First-principles data

Pb₂IrLiO₆ in R3, rhombohedral, neutral Li self-interstitial (Liᵢ), supercell size: 30 atoms, reference: pure elements
functional: DFT (PBEsol)
formation energy: -2.11 eV

ZnSc₄ in I4/mmm, tetragonal, (101) surface plane, t_film = 12.7 Å
functional: DFT (PBEsol)
work function: 3.16 eV

AgHS in Ama2, orthorhombic, (110) surface plane, t_film = 10.8 Å
functional: TPSS
remark: doubtful: it includes the strain energy of another functional's geometry
surface energy: 0.05 J/m²

AlYGe in I4/mmm, tetragonal, Ga substituting for Al (GaAl), on 1 of 10 sublattice sites
functional: PET-MAD-S 1.6 (machine-learned potential)
substitution energy: 0.10 eV

ordered GeSe₀.₅Te₀.₅ in Pmc2₁, orthorhombic
functional: MS1
hole mass (harmonic mean over directions): 0.485 m_e

BeBaPH in P3m1, trigonal, (112̄0) surface plane, t_film = 17.9 Å
functional: rVV10+SOC
theoretical smallest direct gap: 1.730 eV

NpP in Fm-3m, Hf substituting for Np, 1 in 16
functional: hybrid DFT (HSE06)
density of states within about 0.4 eV of the Fermi level: 0.362 states/eV per atom
spin polarisation near the Fermi level: 44.94 %
net spin moment of the cell: 57.66 μB
largest spin moment on one atom: 3.460 μB

Mg₃CdS₃Se in Amm2, orthorhombic
functional: DFT (PBEsol)
formation energy: -1.17 eV per atom

LaSr₂O₃ in C2/m, monoclinic
functional: DFT (PBEsol)
volume: 16.7 Å³ per atom

CuAg3Bi2O8 in P-1
functional: DFT (PBEsol)
volume: 12.7 Å³ per atom

Sc8Si in I4/mmm
functional: DFT (r2SCAN)
volume: 22.8 Å³ per atom

Zn₂RuTi₃ in P4/mmm, tetragonal, (110) surface plane, t_film = 10.9 Å
functional: DFT (PBEsol)
density of states within about 0.2 eV of the Fermi level: 0.866 states/eV per atom

V₃SiC in Cmcm, orthorhombic, N substituting for C (N_{C}), on 1 of 6 sublattice sites
functional: AM05
remark: doubtful: it includes the strain energy of another functional's geometry
substitution energy: -1.69 eV

InAl₄As₂Sb₃ in Cm, monoclinic
functional: DFT (PBEsol)
volume: 27.7 Å³ per atom

ordered LaSe₀.₈S₀.₂ in I4/mmm, tetragonal
functional: PET-OMAD-S (machine-learned potential)
formation energy: -1.91 eV per atom

delafossite silver indium oxide, Sb substituting for In (SbIn), on 1 of 7 sublattice sites
functional: DFT (r2SCAN)
theoretical widest gap near the Fermi level: 0.476 eV
theoretical gap between filled and empty levels: 0.476 eV
observed: undoped AgInO2 (R-3m): band gap = 2.0 eV

Al₂Mo₂Ti in P4/mbm, tetragonal, (100) surface plane, t_film = 13.5 Å
functional: DFT-LDA
density of states within about 0.2 eV of the Fermi level: 0.693 states/eV per atom

Pb₂RuSrO₆ in P2₁/c, monoclinic, (001) surface plane, t_film = 4.1 Å
functional: vdW-DF-cx
electron affinity: 3.94 eV

CrAgSrTe₃ in P2₁/m, monoclinic, (010) surface plane, t_film = 8.4 Å
functional: hybrid DFT (HSE06)
electron affinity: 4.44 eV

silver indium selenide in R3̄m, rhombohedral
functional: optB88-vdW
density of states within about 0.4 eV of the Fermi level: 0.361 states/eV per atom

CrSeI in Pmmn, orthorhombic, nanosheet, 2-layer
functional: r2SCAN+rVV10
ionization potential: 5.76 eV

AgAu₂Mn in I4̄m2, tetragonal, (100) surface plane, t_film = 6.0 Å
functional: hybrid DFT (HSE06)
work function: 4.40 eV

ZnPd₅ in P6̄2m, hexagonal, (101̄0) surface plane, t_film = 12.3 Å
functional: DFT (r2SCAN)
density of states within about 0.2 eV of the Fermi level: 1.513 states/eV per atom

NiMn₃ in Fmmm, orthorhombic
functional: DFT (PBEsol)
remark: doubtful
density of states within about 0.4 eV of the Fermi level: 1.015 states/eV per atom
spin polarisation near the Fermi level: 12.55 %
largest spin moment on one atom: 1.709 μB